Simulation summary

monoclinic PdGeO4 [C2/m, No. 12]
functional: r2SCAN and r2SCAN+rVV10
electronic dielectric constant: 5.92
lattice contribution to the permittivity ε_latt: 4.70
refractive index: 2.43
Δn: 0.915
reflectivity below the band gap: 0.174
electronic part of the polarisability (αel): 9.81 Å³ per formula unit

BaHBr [P4/nmm], holes
functional: HSE06 + spin-orbit coupling
maximum PF/τ at 300 K: 5.3 ×10¹⁰ W/(m K² s)
maximum PF/τ at 600 K: 14 ×10¹⁰ W/(m K² s)
maximum PF/τ at 900 K: 25 ×10¹⁰ W/(m K² s)